Langmuir–Hinshelwood step cyclo[C(C(C)(CH₃))CHCHC(CH₂)CHCH](a) + O(a) → cyclo[C(C(C)(CH₃))CHCHC(CH)CHCH](a) + OH(a) over Ru(101̄1) | RPBE//rev-vdW-DF2 | activation barrier from the separately adsorbed reactants 1.39 eV
free pair of neutral palladium and gold atoms, screened-to-unscreened ratio of the internuclear potential, for the lowest state found | scalar-relativistic r²SCAN (remark: not checked against measurements) | screening function (1.5 Å apart) 0.000848 | screening function (1.6 Å apart) 0.000553 | screening function (1.8 Å apart) 0.000191 | screening function (2 Å apart) 1.34e-05 | screening function (2.2 Å apart) -6.66e-05 | screening function (2.4 Å apart) -9.61e-05
single Pb atom on a freestanding 1L graphene sheet with no defects, at its adsorption site | r²SCAN+rVV10 (remark: this method missed its lab check) | distance from the sheet's mid-plane 2.90 Å
am-In₂O₃, In atom (bonded to 5 O at 2.02 to 2.49 Å), defect-free quenched configuration #1 | r²SCAN (remark: such values missed their lab check, which had only other elements; a learned potential made the glass) | quadrupole coupling C_Q of ¹¹⁵In -231 MHz | field-gradient asymmetry η 0.67
Cp adsorbed on Al-terminated Al3Ti(110) | rev-vdW-DF2 | shortest bond from adsorbate C to surface Al 2.28 Å | longest C-C bond length within the adsorbate 1.45 Å
H₂Se adsorbate on the clean (111) surface of copper, non-dissociative adsorption, θ = 1.14 nm⁻² | r²SCAN+rVV10 (remark: this method missed its lab check) | adsorption energy (negative if bound) -0.64 eV
OH-containing amorphous SiO₂ (OH/Si molar ratio 1/6, cell composition Si₃₆O₇₅H₆), one He atom, at one cell's lowest site, centred 3.2 Å from the nearest atom of the undisturbed glass, closest contacts He to O 3.20 Å and He to O 3.21 Å, at rest | r²SCAN+rVV10 (remark: the glass is a bond-switching model) | harmonic wavenumber of the guest with the glass held still (highest mode) 80 cm-1 | harmonic wavenumber of the guest with the glass held still (2nd highest mode) 80 cm-1
a-SiO₂ with a surface OH coverage of 4.1 per nm², reaction [C7H17NO2Si]H* + MoCl5 → [C7H17NO2Si]MoCl4* + HCl at a full inhibitor layer of (3-aminopropyl)triethoxysilane (bound by APTES + H* → SiC7H18NO2* + C2H6O; 1.4 per nm²), less one molecule per cell,, at a gas pressure of 10 Pa, in a 1.45 nm² simulation cell | transition-state theory on HSE06-D3(BJ)//r²SCAN+rVV10 (remark: not checked against measurements; an unconfirmed saddle; one patch of a glass that a learned potential made; the separated products may be too high; the slab has a lower form; with estimated vibrations) | log10 of the net rate per site in s⁻¹, ignoring competing reactions (250 °C) -1.9 | log10 of the net rate per site in s⁻¹, ignoring competing reactions (400 °C) -1.0 | log10 of the net rate per site in s⁻¹, ignoring competing reactions (550 °C) -1.0
one HF molecule on free-standing graphene with a ten-atom hole (two fused rings) whose 8 rim atoms each carry one H | r²SCAN+rVV10 (remark: r2SCAN+rVV10 missed its lab check on the few such cases measured; only a gas that has settled in a well meets a barrier) | energy relative to the free gas (at the transition state for passing through) -0.027 eV
Cu atom inserted into amorphous Si₄O₅N₂, charge state -1, EF at midgap, averaged over the lowest-energy site of each cell | HSE06 on r²SCAN geometries (remark: not checked against measurements; a learned potential made the glass) | solution energy (against a free Cu atom) -1.21 eV
an O vacancy in amorphous Ga2O3, 180-atom sample no. 4, Fermi level at the conduction band minimum, against ½O2 | HSE06 (relaxed in HSE06) (remark: a learned potential made the glass; not checked against measurements; corrected for the glass's own relaxation) | formation energy at the most stable site (charge +2) 3.70 eV
Si(111) with one F on each top Si atom, etch step (*Si)SiF3 + *Si-F → *Si + *Si + SiF4(g) (SiF4 leaving, with a neighbour's F; once the site has reacted with 2 F2), 1.15 nm² surface cell | HSE06-D3(BJ)//r²SCAN+rVV10 (remark: not checked against measurements; an adsorbed atom starts beneath the surface) | reaction energy (to the adsorbed products, before desorption) -0.48 eV
addition channel of the gas-phase MoO₂Br₂ + BCl₃ reaction leading to MoO(BCl₂O)Br₂Cl | r²SCAN-D4//ωB97X-D3(BJ) (remark: not checked against measurements) | activation enthalpy at 298 K (from separated reactants, singlet path) 2.8 kJ/mol
the gas-phase dissociation BCl(NMe2)2⁺ → BCl(NMe2) + NMe2⁺ | ωB97M-V//ωB97X-D3(BJ) (remark: not checked against measurements; a ground state's spin is unsure; the ion is taken intact, though it has a lower isomer) | dissociation energy at 0 K 5.68 eV
(212) twin boundary in rutile TiO2 | HSE06 (remark: not checked against measurements; may depend on the cell's size) | work of separation 1.21 J/m²
aqueous Ge(SiH₃)(OH)₂-SiH₃ + HF reaction (Ge–Si cleavage, SiGe cluster model), 3 extra explicit H2O, [etchant] = 1 M, associative pathway | ωB97M-V/C-PCM//B3LYP-D4 (remark: this method missed its lab check) | Gibbs energy of the reactant complex relative to the separated reactants (25 °C) 13.4 kJ/mol | Gibbs energy of the first intermediate relative to the separated reactants (adduct, 25 °C) 57.6 kJ/mol | Gibbs energy of the second transition state relative to the separated reactants (Ge-Si breaks, 25 °C) 153.8 kJ/mol | Gibbs energy of the second intermediate relative to the separated reactants (with the bond broken and a new group on the center, 25 °C) 149.2 kJ/mol | Gibbs energy of the product complex relative to the separated reactants (25 °C) -24.8 kJ/mol